Task: estimate the MACE-MPA-0 (machine-learned potential) result for rhombohedral ordered In0.5Al1.5O3 (R3) ((0001) in-plane biaxial strain of -1.2%).
Answer: elastic strain energy 4.100 meV atom⁻¹ and average in-plane stress (tensile positive) -5.827 GPa

Q: What does DFT (r2SCAN) give for monoclinic SnSi6C3 (Cm)?
A: The E_form is 0.5 eV atom⁻¹.

Q: What does DFT (r2SCAN) give for rock-salt InAs?
A: The compression modulus is 69 GPa.
When it is measured, the bulk modulus is 40.6 GPa (6-coordinate, high-pressure phase).

Task: estimate the DFT-PBE result for orthorhombic MgGeN2 (Pna21).
Answer: directional harmonic mean hole mass ⟨1/mh*⟩⁻¹ 0.564 m_e

Q: What does hybrid DFT (HSE06) give for cubic SrCaTiZrO6 (F-43m)?
A: The computed bandgap energy is 4.0 eV.

Task: estimate the GLLB-SC result for rock-salt MgS ((001) in-plane biaxial strain of -2%).
Answer: directional harmonic mean hole mass ⟨1/mh*⟩⁻¹ 0.563 m_e

Task: estimate the hybrid DFT (HSE06) result for orthorhombic ordered MoS1.5Se0.5 (Pmn21).
Answer: computed minimum direct band gap 1.702 eV

Q: What does PET-OMAD-S+D3(BJ) (machine-learned potential) give for orthorhombic In2GaSb3 (Imm2)?
A: The G_VRH is 21.52 GPa, the E_Hill is 56.00 GPa, the Poisson's ratio νH in the Hill approximation is 0.301, the empirically estimated Vickers hardness is 3.249 GPa, the aggregate compressional wave velocity VP is 3.587 km s⁻¹ and the transverse wave speed cT in a polycrystalline solid is 1.913 km s⁻¹.